DFT results

When 4H-Ge (under biaxial strain of -1.5% in the (10-10) plane) is calculated with Tersoff (force field), the lowest q = 0 optical phonon frequency ν_opt (minus sign if imaginary) is 74.23 cm^-1.